Calculated properties

bare W(110) surface, reaction Ta(NtBu)(NMe2)3 → C10H26N4Ta* + H* (by C-H scission; Ta(NtBu)(NMe2)3 = (tert-butylimido)tris(dimethylamido)tantalum) at a full inhibitor layer of aniline (bound by aniline → C6H6N* + ½ H2; 2.0 per nm²), 1.48 nm² supercell by r²SCAN+rVV10 => Bader charge of the reacting W atom at the transition state 0.21 e, Bader charge of the reacting C atom at the transition state 0.21 e, Bader charge of the reacting H atom at the transition state -0.18 e